| Formula | Symmetry | System | Theory | Remark | Smallest-magnitude principal value of the ⁶⁷Zn hyperfine tensor [MHz] | Zinc-67 hyperfine interaction along the principal axis of intermediate coupling strength [MHz] | Principal component of A(⁶⁷Zn) with the largest absolute value [MHz] |
|---|---|---|---|---|---|---|---|
| wurtzite ZnO | P63mc | Ag on Zn's site next to Si on Zn's site, charge +2, spin 1/2, about C1 symmetry, nucleus: Zn with 4 O at 1.96 to 2.02 Å, 2.95 Å from the atom with the most spin | HSE06 | the isotropic part lacks core polarization | -5.09 | -5.30 | -7.67 |